{"compound": "Si(CH3)2(OH)-OSiH3 + H2O reaction (aqueous, NH3-assisted, Si-O cleavage, low-k OSG cluster model)", "system": "3 additional explicit H₂O, etchant at 1 mol L⁻¹, associative reaction path", "method": "ωB97M-V/SMD//B3LYP-D4", "remark": "this method missed its lab check", "Gibbs energy of the reactant complex relative to the separated reactants (25 °C) [kJ/mol]": 28.2, "Gibbs energy of the intermediate relative to the separated reactants (adduct, 25 °C) [kJ/mol]": 81.0, "Gibbs energy of the second transition state relative to the separated reactants (Si-O breaks, 25 °C) [kJ/mol]": 83.8, "Gibbs energy of the product complex relative to the separated reactants (25 °C) [kJ/mol]": 32.0}
{"compound": "the aqueous cleavage of the Si-Si bond of Si(SiH3)(OH)2-SiH3 (a cluster model of silicon) by HF2⁻", "system": "2 further explicit waters, etchant at 1 mol/L, associative path", "method": "ωB97M-V/SMD//B3LYP-D4", "remark": "this method missed its lab check", "Gibbs energy of the reactant complex relative to the separated reactants (25 °C) [kJ/mol]": 10.1, "Gibbs energy of the first transition state relative to the separated reactants (Si-F forms and 2 H transfers, 25 °C) [kJ/mol]": 44.9, "Gibbs energy of the first intermediate relative to the separated reactants (adduct, 25 °C) [kJ/mol]": 26.4, "Gibbs energy of the second transition state relative to the separated reactants (Si-Si breaks, 25 °C) [kJ/mol]": 51.7, "Gibbs energy of the second intermediate relative to the separated reactants (with the bond broken and a new group on the center, 25 °C) [kJ/mol]": 32.8, "Gibbs energy of the product complex relative to the separated reactants (25 °C) [kJ/mol]": -114.2}
{"compound": "the aqueous cleavage of the B-O bond of B(OH)2-OSi(OH)3 (a cluster model of borosilicate glass) by OH⁻", "system": "1 further explicit water, etchant at 1 mol/L, associative path", "method": "ωB97M-V/C-PCM//B3LYP-D4", "remark": "this method missed its lab check; with so few waters the separated reactants lie too high, so the etchant seems too reactive", "Gibbs energy of the reactant complex relative to the separated reactants (25 °C) [kJ/mol]": -59.6, "Gibbs energy of the first transition state relative to the separated reactants (B-O forms and 2 H transfers, 25 °C) [kJ/mol]": -13.4, "Gibbs energy of the intermediate relative to the separated reactants (adduct, 25 °C) [kJ/mol]": -68.1, "Gibbs energy of the second transition state relative to the separated reactants (B-O breaks, 25 °C) [kJ/mol]": -16.6, "Gibbs energy of the product complex relative to the separated reactants (25 °C) [kJ/mol]": -65.2}
{"compound": "aqueous cleavage of the Si-B bond of SiH2(OH)-BH3⁻ (a cluster model of boron-doped silicon) by F⁻ with NH4⁺", "system": "3 additional explicit water molecules, 1 M preassociated etchant, direct pathway without adduct formation", "method": "r2SCAN-D4/SMD//B3LYP-D4", "remark": "this method missed its lab check", "Gibbs energy of the reactant complex relative to the separated reactants (25 °C) [kJ/mol]": 18.2, "Gibbs energy of the first transition state relative to the separated reactants (2 H transfers, 25 °C) [kJ/mol]": 108.4, "Gibbs energy of the first intermediate relative to the separated reactants (with the bond whole, 25 °C) [kJ/mol]": 52.4, "Gibbs energy of the second transition state relative to the separated reactants (2 H transfers, 25 °C) [kJ/mol]": 54.0, "Gibbs energy of the second intermediate relative to the separated reactants (with the bond whole, 25 °C) [kJ/mol]": 42.4, "Gibbs energy of the third transition state relative to the separated reactants (Si-F forms and Si-B breaks, 25 °C) [kJ/mol]": 52.2}
{"compound": "wet-etch step in which F⁻(aq) cleaves the B-O bond of B(OH)2-OSi(OH)3 (model cluster for borosilicate glass)", "system": "4 additional explicit H₂O, etchant at 1 mol L⁻¹, associative reaction path", "method": "ωB97M-V/C-PCM//B3LYP-D4", "remark": "this method missed its lab check", "Gibbs energy of the reactant complex relative to the separated reactants (25 °C) [kJ/mol]": 0.4, "Gibbs energy of the first transition state relative to the separated reactants (B-F forms, 25 °C) [kJ/mol]": 17.3, "Gibbs energy of the intermediate relative to the separated reactants (adduct, 25 °C) [kJ/mol]": -16.3, "Gibbs energy of the second transition state relative to the separated reactants (B-O breaks, 25 °C) [kJ/mol]": 45.7, "Gibbs energy of the product complex relative to the separated reactants (25 °C) [kJ/mol]": -6.6}
{"compound": "Ge-O bond breaking in the cluster Ge(GeH3)3-OGeH3, modelling the native oxide of germanium, by H3PO4 in aqueous solution", "system": "3 additional explicit H₂O, etchant at 1 mol L⁻¹, associative reaction path", "method": "r2SCAN-D4/SMD//B3LYP-D4", "remark": "this method missed its lab check", "Gibbs energy of the reactant complex relative to the separated reactants (25 °C) [kJ/mol]": 3.5, "Gibbs energy of the first transition state relative to the separated reactants (Ge-O forms, 25 °C) [kJ/mol]": 63.6, "Gibbs energy of the intermediate relative to the separated reactants (adduct, 25 °C) [kJ/mol]": 29.7, "Gibbs energy of the product complex relative to the separated reactants (25 °C) [kJ/mol]": -3.3}
{"compound": "the aqueous oxidation of the Si-H bond of SiH2(CH3)-H (a cluster model of hydrogen-rich SiC or SiCO) by peracetic acid", "system": "3 further explicit waters, etchant at 1 mol/L, multistep oxidation", "method": "r2SCAN-D4/SMD//B3LYP-D4", "remark": "this method missed its lab check", "Gibbs energy of the reactant complex relative to the separated reactants (25 °C) [kJ/mol]": 21.3, "Gibbs energy of the first transition state relative to the separated reactants (Si-O forms, 25 °C) [kJ/mol]": 118.5, "Gibbs energy of the intermediate relative to the separated reactants (adduct, 25 °C) [kJ/mol]": 105.8, "Gibbs energy of the second transition state relative to the separated reactants (H-O forms, Si-H breaks, O-O breaks and H transfer, 25 °C) [kJ/mol]": 100.6, "Gibbs energy of the product complex relative to the separated reactants (25 °C) [kJ/mol]": -403.0}
{"compound": "the aqueous oxidation of the Si-Si bond of SiF3-SiH3 (a cluster model of silicon) by ClO⁻", "system": "3 further explicit waters, etchant at 1 mol/L, multistep oxidation", "method": "ωB97M-V/SMD//B3LYP-D4", "remark": "this method missed its lab check", "Gibbs energy of the reactant complex relative to the separated reactants (25 °C) [kJ/mol]": 34.8, "Gibbs energy of the intermediate relative to the separated reactants (adduct, 25 °C) [kJ/mol]": -25.8, "Gibbs energy of the second transition state relative to the separated reactants (2 Si-O bonds form, Si-Si breaks, O-Cl breaks and 2 H transfers, 25 °C) [kJ/mol]": 34.4, "Gibbs energy of the product complex relative to the separated reactants (25 °C) [kJ/mol]": -505.2}
{"compound": "the aqueous cleavage of the Si-Si bond of Si(SiH3)F2-SiH3 (a cluster model of silicon) by HF2⁻", "system": "1 further explicit water, etchant at 1 mol/L, associative path", "method": "ωB97M-V/C-PCM//B3LYP-D4", "remark": "this method missed its lab check; with so few waters the separated reactants lie too high, so the etchant seems too reactive", "Gibbs energy of the reactant complex relative to the separated reactants (25 °C) [kJ/mol]": 23.7, "Gibbs energy of the first intermediate relative to the separated reactants (adduct, 25 °C) [kJ/mol]": -4.7, "Gibbs energy of the second transition state relative to the separated reactants (Si-Si breaks, 25 °C) [kJ/mol]": 49.6, "Gibbs energy of the second intermediate relative to the separated reactants (with the bond broken and a new group on the center, 25 °C) [kJ/mol]": 45.6, "Gibbs energy of the product complex relative to the separated reactants (25 °C) [kJ/mol]": -145.4}
{"compound": "Si–N bond cleavage in Si(OH)F2-NHSiH3 (a silicon nitride cluster model) by HF2⁻ with NH4⁺ in aqueous solution", "system": "with 3 extra water molecules treated explicitly, 1 mol L⁻¹ preassembled etchant, via an associative pathway", "method": "ωB97M-V/C-PCM//B3LYP-D4", "remark": "this method missed its lab check", "Gibbs energy of the reactant complex relative to the separated reactants (25 °C) [kJ/mol]": 15.2, "Gibbs energy of the first transition state relative to the separated reactants (Si-F forms, 25 °C) [kJ/mol]": 30.6, "Gibbs energy of the first intermediate relative to the separated reactants (adduct, 25 °C) [kJ/mol]": 6.3, "Gibbs energy of the second transition state relative to the separated reactants (2 H transfers, 25 °C) [kJ/mol]": 26.4, "Gibbs energy of the second intermediate relative to the separated reactants (adduct, 25 °C) [kJ/mol]": -3.7, "Gibbs energy of the third transition state relative to the separated reactants (Si-O forms, 25 °C) [kJ/mol]": 18.8}
{"compound": "the aqueous cleavage of the Si-O bond of Si(OH)3-OSn(OH)3 (a cluster model of a silicate of Sn) by OH⁻", "system": "3 further explicit waters, etchant at 1 mol/L, associative path", "method": "LC-ωPBE-D3(BJ)/SMD//B3LYP-D4", "remark": "this method missed its lab check; includes the metal's uptake of water; the metal may hold too few waters; forms with a further bridge, which can be much lower, were left out", "Gibbs energy of the reactant complex relative to the separated reactants (25 °C) [kJ/mol]": -93.8, "Gibbs energy of the first transition state relative to the separated reactants (Si-O forms and H transfer, 25 °C) [kJ/mol]": -22.8, "Gibbs energy of the intermediate relative to the separated reactants (adduct, 25 °C) [kJ/mol]": -47.8, "Gibbs energy of the second transition state relative to the separated reactants (Si-O breaks, 25 °C) [kJ/mol]": -35.6, "Gibbs energy of the product complex relative to the separated reactants (25 °C) [kJ/mol]": -79.6}
{"compound": "aqueous scission of the Si-Si bond in Si(OH)2-Si by water, assisted by H3PO4, on the edge of a 10-atom silicon cage terminated with H, a cluster model of Si (100)", "system": "3 additional explicit H₂O, etchant at 1 mol L⁻¹, associative reaction path", "method": "r2SCAN-D4/SMD//B3LYP-D4", "remark": "this method missed its lab check", "Gibbs energy of the reactant complex relative to the separated reactants (25 °C) [kJ/mol]": 10.3, "Gibbs energy of the first transition state relative to the separated reactants (Si-O forms, 25 °C) [kJ/mol]": 66.9, "Gibbs energy of the first intermediate relative to the separated reactants (adduct, 25 °C) [kJ/mol]": 61.5, "Gibbs energy of the second transition state relative to the separated reactants (Si-Si breaks and H transfer, 25 °C) [kJ/mol]": 76.3, "Gibbs energy of the second intermediate relative to the separated reactants (with the bond broken and a new group on the center, 25 °C) [kJ/mol]": 63.6, "Gibbs energy of the third transition state relative to the separated reactants (H transfer, 25 °C) [kJ/mol]": 53.7}
{"compound": "silicon nitride wet-etch step in which water, aided by H3PO4, cleaves the Si-N bond of the model cluster SiF3-NHSi(OH)3 in aqueous solution", "system": "3 additional explicit H₂O, etchant at 1 mol L⁻¹, associative reaction path", "method": "LC-ωPBE-D3(BJ)/SMD//B3LYP-D4", "remark": "this method missed its lab check", "Gibbs energy of the reactant complex relative to the separated reactants (25 °C) [kJ/mol]": 16.5, "Gibbs energy of the first transition state relative to the separated reactants (Si-O forms, 25 °C) [kJ/mol]": 28.5, "Gibbs energy of the first intermediate relative to the separated reactants (adduct, 25 °C) [kJ/mol]": 4.7, "Gibbs energy of the second transition state relative to the separated reactants (H transfer, 25 °C) [kJ/mol]": 19.4, "Gibbs energy of the second intermediate relative to the separated reactants (adduct, 25 °C) [kJ/mol]": -15.4, "Gibbs energy of the third transition state relative to the separated reactants (Si-O forms, 25 °C) [kJ/mol]": -0.7}
{"compound": "hydrolytic Hf–N bond scission by H2O in aqueous solution (oxidised hafnium nitride surface modelled as a Hf(OH)3-NH2 cluster)", "system": "extra explicit H2O: 3, medium: pure water, reaction: hydrolysis", "method": "ωB97M-V/SMD//B3LYP-D4", "remark": "this method missed its lab check; includes the metal's uptake of water; the metal may hold too few waters", "Gibbs energy of the reactant complex relative to the separated reactants (25 °C) [kJ/mol]": -121.8, "Gibbs energy of the transition state relative to the separated reactants (Hf-N breaks, 25 °C) [kJ/mol]": -75.3, "Gibbs energy of the product complex relative to the separated reactants (25 °C) [kJ/mol]": -107.3}
{"compound": "the aqueous cleavage of the Zr-O bond of Zr(OH)2F-OZr(OH)3 (a cluster model of ZrO2) by H2O2 (keeping its O-O bond)", "system": "3 further explicit waters, etchant at 1 mol/L, a path on which the metal first binds the new group", "method": "r2SCAN-D4/SMD//B3LYP-D4", "remark": "this method missed its lab check; includes the metal's uptake of water; the metal may hold too few waters; forms with a further bridge, which can be much lower, were left out", "Gibbs energy of the reactant complex relative to the separated reactants (25 °C) [kJ/mol]": -71.1, "Gibbs energy of the first transition state relative to the separated reactants (Zr-O forms, 25 °C) [kJ/mol]": -59.0, "Gibbs energy of the first intermediate relative to the separated reactants (with the bond whole and a new group other than water on the metal, 25 °C) [kJ/mol]": -85.0, "Gibbs energy of the second transition state relative to the separated reactants (H transfer, 25 °C) [kJ/mol]": -76.3, "Gibbs energy of the third intermediate relative to the separated reactants (with the bond whole and a new group other than water on the metal, 25 °C) [kJ/mol]": -104.9}
{"compound": "H3O⁺ acid hydrolysis of the Si-H bond in Si(SiH3)2F-H in aqueous solution (Si cluster model)", "system": "3 additional explicit H₂O, etchant at 1 mol L⁻¹, associative reaction path", "method": "ωB97M-V/SMD//B3LYP-D4", "remark": "this method missed its lab check; probably too high, as the hydronium must stay beside the bond", "Gibbs energy of the reactant complex relative to the separated reactants (25 °C) [kJ/mol]": 35.3, "Gibbs energy of the intermediate relative to the separated reactants (adduct, 25 °C) [kJ/mol]": 60.3, "Gibbs energy of the second transition state relative to the separated reactants (Si-H breaks and 2 H transfers, 25 °C) [kJ/mol]": 109.1, "Gibbs energy of the product complex relative to the separated reactants (25 °C) [kJ/mol]": -34.1}
{"compound": "Si–Si oxidation by HO2⁻(aq) in silicon modeled as the Si(OH)3-Si(SiH3)3 cluster", "system": "stepwise oxidation mechanism, 3 additional explicit waters, etchant concentration 1 mol/L", "method": "LC-ωPBE-D3(BJ)/SMD//B3LYP-D4", "remark": "this method missed its lab check", "Gibbs energy of the reactant complex relative to the separated reactants (25 °C) [kJ/mol]": -21.6, "Gibbs energy of the first transition state relative to the separated reactants (Si-O forms and H transfer, 25 °C) [kJ/mol]": 25.3, "Gibbs energy of the intermediate relative to the separated reactants (adduct, 25 °C) [kJ/mol]": 7.5, "Gibbs energy of the second transition state relative to the separated reactants (Si-O forms, Si-Si breaks, O-O breaks and H transfer, 25 °C) [kJ/mol]": 37.7, "Gibbs energy of the product complex relative to the separated reactants (25 °C) [kJ/mol]": -510.6}
{"compound": "attack of OH⁻ on SiF3-CH2CH2SiH3 (a cluster representing SiC or SiCO) with Si–C cleavage in water", "system": "3 additional explicit H₂O, etchant at 1 mol L⁻¹, associative reaction path", "method": "r2SCAN-D4/SMD//B3LYP-D4", "remark": "this method missed its lab check", "Gibbs energy of the reactant complex relative to the separated reactants (25 °C) [kJ/mol]": 30.5, "Gibbs energy of the intermediate relative to the separated reactants (adduct, 25 °C) [kJ/mol]": -45.8, "Gibbs energy of the second transition state relative to the separated reactants (Si-O forms, Si-C breaks and H transfer, 25 °C) [kJ/mol]": 79.3, "Gibbs energy of the product complex relative to the separated reactants (25 °C) [kJ/mol]": -152.3}
{"compound": "Ge(SiH3)(OH)F-SiH3 + CH3C(O)OOH reaction in water (Ge-Si bond oxidation, cluster model of SiGe)", "system": "stepwise oxidation mechanism, 3 additional explicit waters, etchant concentration 1 mol/L", "method": "ωB97M-V/SMD//B3LYP-D4", "remark": "this method missed its lab check", "Gibbs energy of the reactant complex relative to the separated reactants (25 °C) [kJ/mol]": 15.6, "Gibbs energy of the first transition state relative to the separated reactants (Si-O forms and 3 H transfers, 25 °C) [kJ/mol]": 68.3, "Gibbs energy of the intermediate relative to the separated reactants (with the bond whole, 25 °C) [kJ/mol]": 42.1, "Gibbs energy of the second transition state relative to the separated reactants (Ge-O forms, Ge-Si breaks, O-O breaks and 2 H transfers, 25 °C) [kJ/mol]": 68.6, "Gibbs energy of the product complex relative to the separated reactants (25 °C) [kJ/mol]": -448.9}
{"compound": "the aqueous cleavage of the Zr-O bond of Zr(OH)3-OZr(OH)3 (a cluster model of ZrO2) by F⁻", "system": "no further explicit waters, etchant at 1 mol/L, a path on which the metal first binds the new group", "method": "ωB97M-V/C-PCM//B3LYP-D4", "remark": "this method missed its lab check; includes the metal's uptake of water; the metal may hold too few waters; with so few waters the separated reactants lie too high, so the etchant seems too reactive; forms with a further bridge, which can be much lower, were left out", "Gibbs energy of the reactant complex relative to the separated reactants (25 °C) [kJ/mol]": -58.6, "Gibbs energy of the first transition state relative to the separated reactants (Zr-F forms, 25 °C) [kJ/mol]": -37.0, "Gibbs energy of the intermediate relative to the separated reactants (with the bond whole and a new group other than water on the metal, 25 °C) [kJ/mol]": -122.9, "Gibbs energy of the second transition state relative to the separated reactants (Zr-O breaks, 25 °C) [kJ/mol]": -14.7, "Gibbs energy of the product complex relative to the separated reactants (25 °C) [kJ/mol]": -0.1}
{"compound": "reaction of HF with WO2(OH)–OWO2OH (model compound for WO3) that cleaves the W–O linkage in aqueous solution", "system": "microsolvated by 4 extra waters, 1 mol/L etchant, metal binds the entering ligand first", "method": "ωB97M-V/SMD//B3LYP-D4", "remark": "this method missed its lab check; includes the metal's uptake of water; the metal may hold too few waters; forms with a further bridge, which can be much lower, were left out", "Gibbs energy of the reactant complex relative to the separated reactants (25 °C) [kJ/mol]": -38.3, "Gibbs energy of the first transition state relative to the separated reactants (W-F forms and 2 H transfers, 25 °C) [kJ/mol]": -22.6, "Gibbs energy of the intermediate relative to the separated reactants (with the bond whole and a new group other than water on the metal, 25 °C) [kJ/mol]": -72.7, "Gibbs energy of the second transition state relative to the separated reactants (W-O breaks, 25 °C) [kJ/mol]": -16.1, "Gibbs energy of the product complex relative to the separated reactants (25 °C) [kJ/mol]": -49.3}
{"compound": "the aqueous cleavage of the Zr-O bond of ZrF3-OSi(OH)3 (a cluster model of a silicate of Zr) by acid hydrolysis with H3O⁺", "system": "3 further explicit waters, etchant at 1 mol/L, hydrolysis", "method": "LC-ωPBE-D3(BJ)/SMD//B3LYP-D4", "remark": "this method missed its lab check; includes the metal's uptake of water; the metal may hold too few waters; forms with a further bridge, which can be much lower, were left out", "Gibbs energy of the reactant complex relative to the separated reactants (25 °C) [kJ/mol]": -32.9, "Gibbs energy of the transition state relative to the separated reactants (Zr-O breaks, 25 °C) [kJ/mol]": -18.9, "Gibbs energy of the product complex relative to the separated reactants (25 °C) [kJ/mol]": -44.5}
{"compound": "the aqueous oxidation of the Al-P bond of Al(OH)2(H2O)-PH2 (a cluster model of AlP) by Br2", "system": "3 further explicit waters, etchant at 1 mol/L, multistep oxidation", "method": "LC-ωPBE-D3(BJ)/SMD//B3LYP-D4", "remark": "this method missed its lab check; includes the metal's uptake of water; the metal may hold too few waters", "Gibbs energy of the reactant complex relative to the separated reactants (25 °C) [kJ/mol]": 1.7, "Gibbs energy of the intermediate relative to the separated reactants (with the bond whole and no new group other than water on the metal after the oxidant has split, 25 °C) [kJ/mol]": -205.6, "Gibbs energy of the product complex relative to the separated reactants (25 °C) [kJ/mol]": -354.0}
{"compound": "aqueous-phase scission of the silicon–oxygen bond in Si(OSiH3)F2-OSiH3 (a molecular model for SiO2) by the F⁻ ion", "system": "1 extra explicit H2O, 1 M etchant, associative mechanism", "method": "ωB97M-V/SMD//B3LYP-D4", "remark": "this method missed its lab check; with so few waters the separated reactants lie too high, so the etchant seems too reactive", "Gibbs energy of the reactant complex relative to the separated reactants (25 °C) [kJ/mol]": 25.3, "Gibbs energy of the first transition state relative to the separated reactants (Si-F forms, 25 °C) [kJ/mol]": 33.3, "Gibbs energy of the first intermediate relative to the separated reactants (adduct, 25 °C) [kJ/mol]": -53.4, "Gibbs energy of the second intermediate relative to the separated reactants (adduct, 25 °C) [kJ/mol]": -25.9, "Gibbs energy of the third transition state relative to the separated reactants (Si-O breaks and H transfer, 25 °C) [kJ/mol]": 32.5, "Gibbs energy of the product complex relative to the separated reactants (25 °C) [kJ/mol]": -44.1}